Computed values

α-cristobalite SiO2(101) slab with 4.9 single Si–OH groups per square nanometer of surface, reaction Ge-O-H* + Ti(OMe)4 → Ge-O-Ti(OMe)3* + MeOH (next cycle's ligand exchange; following O-H* + GeCl4 → O-GeCl3* + HCl and then O-GeCl3* + H2O → O-GeCl2(OH)* + HCl and then O-GeCl2(OH)* + H2O → O-GeCl(OH)2* + HCl and then O-GeCl(OH)2* + H2O → O-Ge(OH)3* + HCl; the grafted Ge is bonded to one O of the surface), 1.63 nm² cell
functional: RPBE//r²SCAN+rVV10
remark: r2SCAN+rVV10 missed its lab check on barriers
activation barrier (from the adsorbed state): 0.39 eV
transition-state energy (relative to the separated reactants): 0.77 eV
reverse barrier (from the adsorbed products): 0.56 eV
overall barrier (largest rise from any state to a later one, desorption included): 0.77 eV